{"formula": "PbCdTe2", "sg": "P3m1, No. 156", "xc": "mBJ", "effective mass of electrons [m_0]": 0.40}
{"formula": "AuInSi", "sg": "I4mm", "case": "on the lattice of CuInSi", "xc": "r2SCAN+rVV10", "D(E) averaged from about 0.2 eV below to about 0.2 eV above EF [states/eV per atom]": 0.349, "average vF [10⁵ m/s]": 11.97}
{"formula": "hexagonal Laves phase Fe2Sc", "case": "alternating spin-up and spin-down (11-20) planes", "xc": "GGA-PBEsol", "remark": "doubtful", "largest on-site spin moment [μ_B]": 1.352, "relative energy vs. the run started from ferromagnetic order [meV per Fe atom]": 78.42}
{"formula": "Cd8S7Se", "sg": "P3m1", "xc": "DFT-LDA", "lattice parameter along the a axis [Å]": 4.099, "lattice parameter c [Å]": 26.78, "D_calc [g/cc]": 5.124, "mean distance to the closest neighbouring atom [Å]": 2.503, "minimum distance from S to its nearest neighbors [Å]": 2.489, "maximum first-shell S–neighbour separation r_max [Å]": 2.503}
{"formula": "TiGe", "sg": "P63/mmc, No. 194", "xc": "GGA-PBE", "atomic volume [Å³ per atom]": 18.1}
{"formula": "vacancy-ordered double perovskite rubidium hexachlorozirconate", "xc": "SevenNet-0 (machine-learned potential)", "bulk modulus B [GPa]": 8}
{"formula": "BiGa3Tl3Li", "sg": "P4mm, No. 99", "case": "sheared by +2.4% between the [110] and [001] axes", "xc": "GGA-PBEsol", "remark": "doubtful", "D(E) averaged from about 0.2 eV below to about 0.2 eV above EF [states/eV per atom]": 0.267}
{"formula": "VNb3O8", "sg": "Cmmm, No. 65", "xc": "PET-OMat-S (machine-learned potential)", "atomic volume [Å³ per atom]": 12.1}
{"formula": "Ge11C3", "sg": "Cm, No. 8", "xc": "PET-OMAD-S (machine-learned potential)", "Voigt–Reuss–Hill shear modulus [GPa]": 57.34, "Young's modulus (Voigt–Reuss–Hill average) [GPa]": 143.2, "Voigt-Reuss-Hill Poisson ratio ν_VRH": 0.249, "empirically estimated Vickers hardness [GPa]": 8.658, "longitudinal wave speed cL in a polycrystal [km s⁻¹]": 5.499, "polycrystalline transverse sound velocity [km s⁻¹]": 3.179}
{"formula": "lanthanum metal", "sg": "Fm-3m, No. 225", "case": "at 8 GPa", "xc": "WC", "D(E) averaged from about 0.2 eV below to about 0.2 eV above EF [states/eV per atom]": 1.564, "average vF [10⁵ m/s]": 5.650}
{"formula": "Sn2CuNi", "sg": "P-3m1, No. 164", "xc": "GGA-PBE", "atomic volume [Å³ per atom]": 18.5}
{"formula": "PtIrSi2", "sg": "Pmc21, No. 26", "case": "sheared by +5.4% between the [010] and [100] axes", "xc": "PET-MAD-S 1.6 (machine-learned potential)", "strain energy [meV per atom]": 16.66, "tangential stress [GPa]": 6.680}